PdSnS2Te in C2/m by r2SCAN+rVV10 → mean distance from the Sn site to its 3 nearest neighbours 2.421 Å